## clean (110) surface of InP, Si atom (in Cl5Si2; bonded to 3 Cl and Si) of reacted Si2Cl6 (split into Cl5Si2 (on P) and Cl (on In)), θ = 0.68 nm⁻²
r2SCAN+rVV10 results
remark: other products may be lower
shortest Si–Cl bond length: 2.02 Å
longest Si–Cl bond length: 2.09 Å
Si–Si bond length: 2.38 Å
perpendicular height above the outermost heavy atom of the adsorbate-free substrate: 3.0 Å

## (2×1)-reconstructed Si(100) surface with one Si–OH and one Si–H per dimer, all Si–OH on the same side of the row, Si atom (in Cl4Si2; bonded to 3 Cl and Si) of the adsorbed product of the step O-H* + O-Si(SiCl3)Cl2* → (O)2Si(SiCl3)Cl* + HCl (earlier: Si2Cl6 binds at O-H and loses Cl as HCl; SiCl3 = trichlorosilyl), θ = 0.85 nm⁻²
r2SCAN+rVV10 results
remark: the surface is metastable, as it has a lower form; the product may have lower forms
shortest Si–Cl bond length: 2.04 Å
longest Si–Cl bond length: 2.05 Å
Si–Si bond length: 2.33 Å
perpendicular height above the outermost heavy atom of the adsorbate-free substrate: 2.8 Å